DFT results

r²SCAN run on CaPoO3 (Pna21) finished: compression modulus = 68 GPa
r²SCAN run on B3AsP2 (Cc), (33-1) surface finished: surface energy γ = 1.91 J m-2